Simulation summary

| compound | case | theory | remark | result |
|---|---|---|---|---|
| diamond(100)-(2×1), with one H on each dimer atom | etch step (*C)2(*CH)CH + H(g) → (*C)2CH2 + *CH• (H• breaking the C-C dimer bond), 1.01 nm² cell | ωB97M-V//r2SCAN+rVV10 with a CCSD(T) cluster correction | not checked against measurements; its electronic state is in doubt | binding energy of the reactant on the surface before reaction (negative if bound) 0.02 eV |
| amorphous SiO2 surface with an OH density of 4.1 nm⁻² | etch step (*O)3SiF + HF(g) → (*O)2SiF2 + *OH (HF breaking the Si-O back bond), at a site where one Si atom starts bonded to F at 1.58, O at 1.60, O at 1.61, O at 1.63 Å, 1.45 nm² cell | rev-vdW-DF2//r2SCAN+rVV10 | not checked against measurements; one patch of a glass that a learned potential made; one site of one small amorphous model; the reference surface relaxed to a lower form; the surface is metastable, as it has a lower form | binding energy of the reactant on the surface before reaction (negative if bound) -0.53 eV |
| OH-terminated amorphous Ta2O5 (4.7 OH nm⁻²) | reaction O-AlMe2* + H2O → O-AlMe(OH)* + CH4 (co-reactant's ligand exchange; following O-H* + AlMe3 → O-AlMe2* + CH4; the grafted Al is bonded to one O and one OH of the surface), 1.27 nm² cell | rev-vdW-DF2//r2SCAN+rVV10 | not checked against measurements; one patch of a glass that a learned potential made | reactant Ead (negative for exothermic adsorption) -0.85 eV; reaction energy from separated reactants to separated products -1.35 eV; reaction energy from separated reactants to separated products at the most favorable site found -1.44 eV; reaction energy ΔE from non-interacting reactants to adsorbed products, desorption not included -1.48 eV; desorption energy of the gas-phase product 0.13 eV |
| F-covered bixbyite In2O3(111) with 10.1 F atoms per nm² | etch step HF(g) → F (on 1 In) + H (on 1 O) (HF splitting its H-F bond, starting over In and O), 1.78 nm² cell | HSE06-D3(BJ)//r2SCAN+rVV10 | not checked against measurements; the surface has many forms, and lower ones may exist | binding energy of the reactant on the surface before reaction (negative if bound) -1.00 eV; reaction energy ΔEr from the isolated reactants to the product -0.49 eV |